Computed values

HSE06 gives Ag_{i} in Al4AsSb3 in P-43m (alloy with an ordered atomic arrangement) (remark: a lower state may be missing; this method missed its lab check) a highest stable charge of 1 e and a lowest stable charge of 0.00 e.
HSE06 gives Mo_{Al} in AlGa3P4 in P-43m (alloy with an ordered atomic arrangement) a highest stable charge of 1 e and a lowest stable charge of -1 e.
HSE06 gives vanadium (V, which isn't a vacancy) on Ge's site in alpha-quartz GeO2 in P3121 (remark: this method missed its lab check) a highest stable charge of 1 e and a lowest stable charge of -1 e.
r²SCAN with HSE06 band edges predicts that Pb_{Ga} in Al7GaN8 in Cm (alloy with an ordered atomic arrangement) (remark: this method missed its lab check) has a highest stable charge of 1 e and a lowest stable charge of -1 e.
DD-RSH-CAM gives Sr_{Al} in Al7InN8 in Cm (ordered alloy, Wyckoff position 2a, coordinated by 4 N at an average distance of 1.91 Å) (remark: a charge may not be stable; this method missed its lab check) a highest stable charge of 2 e and a lowest stable charge of -1 e.
HSE06 predicts that As_{i} in AlInP2 in P-4m2 (remark: a lower state may be missing; a charge may not be stable; a further charge may be stable; this method missed its lab check) has a highest stable charge of 3 e.
HSE06 gives As_{F} in rhombohedral yttrium oxyfluoride a highest stable charge of 6 e.
HSE06 predicts that K_{i} in AlAs8Ga7 in F-43m (alloy with an ordered atomic arrangement) (remark: a lower state may be missing; this method missed its lab check) has a highest stable charge of 1 e and a lowest stable charge of 0.00 e.